According to GGA-PBEsol, L21-TiNi2Al has a density of electronic states g(E) within roughly 0.4 eV on either side of the Fermi level of 0.788 states/eV per atom.
According to GGA-PBE, a (11-20) slab of ErTlSeTe [R3m] (thickness t = 4.3 Å) has an electron affinity of 5.22 eV.
According to r²SCAN, a neutral Na interstitial in NaLaNi4Si2 [P-6m2] (32-atom cell, from the pure elements) has a defect formation energy of 0.21 eV.
At the HSEsol level, a (11-20) slab of AlGaMgO4 [R3m] (thickness t = 6.3 Å) shows an electron affinity of 3.32 eV.
At the PET-OMat-S (machine-learned potential) level, BaCa2Sb2 [P-3m1] shows an enthalpy of formation of -1.05 eV/atom.
According to HSE06@PBE, HfZrS4 [C2/m] has a calculated smallest direct gap of 1.914 eV.
At the GGA-PBEsol level, ScHf2C3 [P-3m1] shows a unit-cell edge length a of 3.268 Å and a lattice parameter c of 8.000 Å.
According to HSE, an ultrathin sheet of GeSb2Te4 [R3m] (layer number N = 1) (remark: doubtful) has an ionization potential of 5.39 eV.
According to GGA-PBE, a (100) slab of Ni3Fe [I4/mmm] (thickness t = 5.3 Å) has a mean nearest-neighbour distance of 2.463 Å, a distance between the top and bottom atomic planes of the slab of 3.519 Å and a smallest interatomic separation of 2.458 Å.
According to GGA-PBEsol, Ti2SiGe [C2/m] (remark: without LO-TO splitting) has an ω_max(Γ) of 374 1/cm.
At the GGA-PBEsol level, a (11-20) slab of In2GaP3 [P3m1] (thickness t = 4.1 Å) shows an electron affinity of 3.72 eV.
At the GGA-PBEsol level, a (100) slab of Ag3PS4 [Pmn2_1] (thickness t = 7.5 Å) shows an electron affinity of 3.62 eV.
According to r²SCAN, the (010) surface of W3Mo2 [Fmmm] (8.9 Å film) has a calculated band-gap energy of 0.00 eV.
At the rev-vdW-DF2 level, GeBiSbTe4 [P2_1/m] shows a directional harmonic mean hole mass ⟨1/m_h*⟩⁻¹ of 0.067 m_e.
According to GGA-PBEsol, the (110) surface of zinc-blende AlAs [F-43m] (18.1 Å film) has a calculated smallest direct gap of 1.448 eV. In the lab, bulk AlAs (F-43m) shows a smallest direct gap of 3.13 eV (Gamma-Gamma).
At the DFT-LDA level, the (11-20) surface of FePd [R-3m] (5.4 Å film) shows a total magnetic moment per atom of 1.64 μ_B/atom.